Simulation summary

[PBEsol] Ru (space group P63/mmc), solute Mn on the (0001) surface, unreconstructed, with the B step (close-packed, with a triangular microfacet), on the vicinal (01-19) surface with terraces 10.5 Å wide on average, between A and B steps in turn, one Mn per 8.1 Å of step, with Mn in place of a top-layer Ru atom in the terrace's middle: magnetic moment on the Mn atom = 3.1 Bohr magnetons